DFT results

MnPd5 (space group P-62m) / GGA-PBEsol (remark: not the ground state) / average DOS within approximately ±0.2 eV of the Fermi level 1.357 states/eV per atom / near-EF spin polarization 21.16 % / G_VRH 52.70 GPa / Young's modulus (Voigt–Reuss–Hill average) 144.3 GPa / elastic constant C11 254.2 GPa / elastic constant C12 162.9 GPa
SrZn2In (space group F-43m), on the lattice of SrMg2In / r²SCAN / average DOS within approximately ±0.2 eV of the Fermi level 0.460 states/eV per atom / direction-averaged Drude plasma frequency 6.052 eV / (ρλ)_avg over directions 13.35 10⁻¹⁶ Ω m²